With r2SCAN, we obtain for an O atom (bonded to 3 In and 1 Ga; 3.66 Å from the defect) at an O vacancy (charge +2; the missing O was bonded to 2 In, 1 Ga and 1 Zn; nearest metals In at 2.5 Å, Zn at 2.5 Å, In at 2.6 Å, Ga at 3.1 Å and Ga at 3.1 Å) in a-InGaZnO (In:Ga:Zn = 3:2:1) (remark: not checked against measurements; a learned potential made the glass; without the cell's charged background, about 0.2 eV higher per unit of positive charge; with the core hole its sign may differ) an O 1s XPS binding energy shift (initial-state approximation) referenced to the mean of all O sites in the defect-free film of -0.05 eV and a ΔE_B(O 1s, initial state) with respect to the same site in the defect-free cell of 0.03 eV.
With r2SCAN, we obtain for an O atom (of a hydroxyl; neighbours Ga at 1.96 Å (which has 5 O), Ga at 1.99 Å (5 O); H at 0.988 Å; 0.99 Å from the defect) at interstitial H (charge -1; as a hydroxyl; nearest metals Ga at 2.4 Å, Ga at 2.6 Å, Ga at 2.6 Å, Ga at 2.7 Å and Ga at 2.8 Å) in a-Ga₂O₃ (remark: not checked against measurements; a learned potential made the glass; metals trap two of the electrons; includes a lasting rearrangement of the glass; without the cell's charged background, about 0.2 eV higher per unit of positive charge; with the core hole its sign may differ) an O 1s XPS binding energy shift (initial-state approximation) referenced to the mean of all O sites in the defect-free film of -0.30 eV and a ΔE_B(O 1s, initial state) with respect to the same site in the defect-free cell of 0.02 eV.